An ordered monolayer of the thiol C6H5F9S (R-SH → RS* + ½ H2, R = 1H,1H,2H,2H-perfluorohexyl) on pristine (111) facet of Ir (surface density 2.24 molecules per nm², 1 in each cell) was studied in optB88-vdW on rev-vdW-DF2 geometries (remark: this kind of calculation missed its lab check; such changes were mostly too negative; noisy by about 0.05 eV), where its work function change upon coating equals -0.46 eV.